{"compound": "HfSn2", "space_group": "Fddd", "system": "(001) facet, slab: large", "method": "r²SCAN", "energy of hydrogen adsorption with the regularized-restored SCAN (r²SCAN) functional [eV]": -0.52, "energy of nitrogen adsorption with the regularized-restored SCAN (r²SCAN) functional [eV]": -0.99, "r2SCAN adsorption energy of H relative to that of N [eV]": 0.47}
{"compound": "Ti4Ta2Sn3C4", "space_group": "P63/mmc", "system": "(0001) facet, slab: large", "method": "r²SCAN", "energy of hydrogen adsorption with the regularized-restored SCAN (r²SCAN) functional [eV]": 0.07}
{"compound": "HfMnB4", "space_group": "Cmmm", "system": "(131) facet", "method": "r²SCAN", "energy of hydrogen adsorption with the regularized-restored SCAN (r²SCAN) functional [eV]": -1.06, "energy of nitrogen adsorption with the regularized-restored SCAN (r²SCAN) functional [eV]": -1.51, "r2SCAN adsorption energy of H relative to that of N [eV]": 0.45}
{"compound": "Rh3Pt4As8P6", "space_group": "P21/c", "system": "(100) surface", "method": "r²SCAN", "energy of hydrogen adsorption with the regularized-restored SCAN (r²SCAN) functional [eV]": -0.37, "energy of sulfur adsorption with the regularized-restored SCAN (r²SCAN) functional [eV]": -0.27, "r2SCAN adsorption energy of H relative to that of S [eV]": -0.10}
{"compound": "CoNi2Cu4", "space_group": "R-3m", "system": "(0001) facet", "method": "r²SCAN", "energy of hydrogen adsorption with the regularized-restored SCAN (r²SCAN) functional [eV]": -0.31, "energy of sulfur adsorption with the regularized-restored SCAN (r²SCAN) functional [eV]": -1.21, "r2SCAN adsorption energy of H relative to that of S [eV]": 0.91}
{"compound": "ZrZnGe", "space_group": "Pnma", "system": "(210) facet, slab: large", "method": "r²SCAN", "energy of hydrogen adsorption with the regularized-restored SCAN (r²SCAN) functional [eV]": -0.30}
{"compound": "LaTiN2", "space_group": "Pmmn", "system": "(001) facet, slab: large", "method": "r²SCAN", "energy of hydrogen adsorption with the regularized-restored SCAN (r²SCAN) functional [eV]": -0.80, "energy of sulfur adsorption with the regularized-restored SCAN (r²SCAN) functional [eV]": -2.94, "r2SCAN adsorption energy of H relative to that of S [eV]": 2.14}
{"compound": "YCu3O4", "space_group": "Pm-3n", "system": "(110) facet", "method": "r²SCAN", "energy of hydrogen adsorption with the regularized-restored SCAN (r²SCAN) functional [eV]": -1.50, "energy of sulfur adsorption with the regularized-restored SCAN (r²SCAN) functional [eV]": -0.13, "r2SCAN adsorption energy of H relative to that of S [eV]": -1.37}
{"compound": "Hf3Os2AuBi", "space_group": "I4/mmm", "system": "(001) facet, slab: large", "method": "r²SCAN", "energy of hydrogen adsorption with the regularized-restored SCAN (r²SCAN) functional [eV]": 0.23}
{"compound": "Mn6AlSi", "space_group": "P4/mmm", "system": "(100) facet", "method": "r²SCAN", "energy of hydrogen adsorption with the regularized-restored SCAN (r²SCAN) functional [eV]": -0.69, "energy of nitrogen adsorption with the regularized-restored SCAN (r²SCAN) functional [eV]": -2.15, "r2SCAN adsorption energy of H relative to that of N [eV]": 1.47}
{"compound": "palladium ditelluride", "space_group": "Pa-3", "system": "(110) facet, slab: large", "method": "r²SCAN", "energy of hydrogen adsorption with the regularized-restored SCAN (r²SCAN) functional [eV]": 0.07, "r²SCAN adsorption energy of CO [eV]": -0.77, "atomic hydrogen adsorption energy minus CO adsorption energy from the r²SCAN meta-GGA [eV]": 0.84}
{"compound": "NiAu31Tl15PbSb4P28", "space_group": "Pm", "system": "(001) facet, slab: large", "method": "r²SCAN", "energy of hydrogen adsorption with the regularized-restored SCAN (r²SCAN) functional [eV]": 0.33}
{"compound": "Ni11Ru11Al20Te2", "space_group": "P-4m2", "system": "(001) facet", "method": "r²SCAN", "energy of hydrogen adsorption with the regularized-restored SCAN (r²SCAN) functional [eV]": 0.14, "r²SCAN adsorption energy of OOH [eV]": 4.80, "atomic hydrogen adsorption energy minus OOH adsorption energy from the r²SCAN meta-GGA [eV]": -4.66}
{"compound": "Cu11O3", "space_group": "I-4m2", "system": "(001) facet, slab: large", "method": "r²SCAN", "energy of hydrogen adsorption with the regularized-restored SCAN (r²SCAN) functional [eV]": 0.52, "energy of oxygen adsorption with the regularized-restored SCAN (r²SCAN) functional [eV]": 2.09, "r2SCAN adsorption energy of H relative to that of O [eV]": -1.57}
{"compound": "YNiSn", "space_group": "Pnma", "system": "(101) facet", "method": "r²SCAN", "energy of hydrogen adsorption with the regularized-restored SCAN (r²SCAN) functional [eV]": -0.99, "r²SCAN adsorption energy of NH2 [eV]": -1.34, "atomic hydrogen adsorption energy minus NH2 adsorption energy from the r²SCAN meta-GGA [eV]": 0.35}
{"compound": "La2IrI2", "space_group": "R-3m", "system": "(0001) surface", "method": "r²SCAN", "energy of hydrogen adsorption with the regularized-restored SCAN (r²SCAN) functional [eV]": -0.42, "r²SCAN adsorption energy of CO [eV]": -0.03, "atomic hydrogen adsorption energy minus CO adsorption energy from the r²SCAN meta-GGA [eV]": -0.40}